DFT results

With r²SCAN, we obtain for a (0001) slab of hexagonal yttrium oxide sulfide (O-terminated, with Y beneath, from the bulk band edges) an E_vac − E_CBM of 2.12 eV.
With HSE06, we obtain for a (0001) slab of WMo3S8 in P-6m2 (S-terminated, with Mo, S, S, Mo, S, S and Mo beneath, from the bulk band edges) an E_vac − E_CBM of 4.23 eV.